The Mg-vacancy pair ($\mathrm{Mg_{Hf}}$–$\mathrm{V_{O}}$) in ZrHfO$_4$ (space group No. 7) (polar o-phase, (001) planes stacked Hf/Zr/Hf/Zr, q = -2, O site with 2 × d(Hf–O) of 2.13–2.25 Å and 2 × d(Zr–O) of 2.13–2.26 Å) was studied in r2SCAN meta-GGA (remark: such values missed their lab check, which had only other elements; the frozen core may make Hf's shifts 10 to 20% too large), where its initial-state Hf 4f binding-energy shift from the perfect crystal (one atom 2.7 Å from the defect's centre) equals -0.75 eV.
Within r2SCAN meta-GGA, a Hg-on-Hf substitution in monoclinic HfO$_2$ (space group No. 14) (charge state -2) (remark: such values missed their lab check, which had only other elements; the frozen core may make Hf's shifts 10 to 20% too large) is found to have an initial-state Hf 4f binding-energy shift from the perfect crystal (one atom 3.3 Å from the defect's centre) of -0.56 eV, an initial-state Hf 4f binding-energy shift from the perfect crystal (one atom 3.4 Å from the defect's centre, the lower in value of 2 sorts there) of -0.51 eV, an initial-state Hf 4f binding-energy shift from the perfect crystal (one atom 3.4 Å from the defect's centre, the higher in value of 2 sorts there) of -0.40 eV, an initial-state Hf 4f binding-energy shift from the perfect crystal (one atom 3.5 Å from the defect's centre, the lower in value of 2 sorts there) of -0.55 eV, an initial-state Hf 4f binding-energy shift from the perfect crystal (mean over 3 atoms 3.5 Å from the defect's centre, the higher in value of 2 sorts there) of -0.43 eV and an initial-state Hf 4f binding-energy shift from the perfect crystal (one atom 3.9 Å from the defect's centre) of -0.57 eV.